Simulation summary

Q: What does DFT-r2SCAN give for orthorhombic GaNiY2Ge5 (space group Amm2)?
A: The real part of the dielectric function at 633 nm is -0.01 and the imaginary part of the dielectric function at 633 nm is 17.

Q: What does DFT-r2SCAN give for orthorhombic AlRhCa (space group Pnma)?
A: The bare plasma frequency ω_pl is 4.31 eV, the Fermi-surface rms average of v_F is 5.34 ×10⁵ m/s, the product of electrical resistivity ρ and carrier mean free path λ is 15.4 ×10⁻¹⁶ Ω m², the ħω_p,min is 4.07 eV, the ω_p,max is 4.62 eV and the product of resistivity and electron mean free path along the most favourable axis is 13.0 ×10⁻¹⁶ Ω m².

Q: What does DFT-r2SCAN give for orthorhombic GaBa4Sb (space group Pnma)?
A: The ΔH_f is -0.7 eV/atom.

Task: estimate the DFT-r2SCAN result for orthorhombic BeLuRbS3 (space group Cmcm).
Answer: V/N 24 Å³/atom

Q: What does DFT-r2SCAN give for hexagonal VCs3F8 (space group P6_3mc)?
A: The V/N is 21 Å³/atom.

Task: estimate the DFT-r2SCAN result for IrCuZnGa (space group I-4m2).
Answer: minimum copper–zinc bond distance d_min 2.64 Å, minimum iridium–gallium bond distance d_min 2.64 Å and minimum iridium–zinc bond distance d_min 2.64 Å

Q: What does DFT-r2SCAN give for monoclinic Sc6BiSe3 (space group P2_1/m)?
A: The avg. Bader charge (Bi) is -2.04 e, the avg. Bader charge (Sc) is 1.22 e and the avg. Bader charge (Se) is -1.76 e.

Q: What does r2SCAN+rVV10 give for cubic LaKFr2Cl6 (space group Fm-3m)?
A: The formation energy relative to the convex hull is 30 meV per atom, the density ρ is 3.77 g/cm^3 and the E_form (SOC) is -2.511 eV/atom.

Task: estimate the r2SCAN+rVV10 shifted to the HSE06 gap result for orthorhombic TcI2Cl2 (space group Immm).
Answer: index of refraction along a at a wavelength of 589 nm 4.03, refractive index n_b at 589 nm 3.11 and n_c(589 nm) 3.52

Q: What does DFT-r2SCAN give for tetragonal Au3NiLa2Ge4 (space group P-4m2)?
A: The lightness (L*) is 78, the colour parameter a* is 0.00, the b* value is 6 and the CIELAB chroma C* is 6.

Task: estimate the DFT-HSE06 result for FrNiP3O9 (space group R32).
Answer: largest absolute integrated magnetization in any Ni atomic sphere 1.76 μ_B

Q: What does r2SCAN+rVV10 give for monoclinic C2H5Cu2N5O5S (space group P2_1/c)?
A: The modulus of rigidity (G) is 17.9 GPa, the E-modulus is 46.3 GPa, the Poisson ratio is 0.29, the density ρ is 2.99 g/cm^3, the bulk modulus is 33.6 GPa and the universal elastic anisotropy index is 1.6.